First-principles data

## SrPb3Ti4O12 [Amm2]
PBEsol results
remark: doubtful
electron effective mass: 0.75 m_e

## trigonal Ga3 Mg3 O14 Sb1 Si2 [P321, No. 150]
TM results
electron effective mass: 0.35 m_e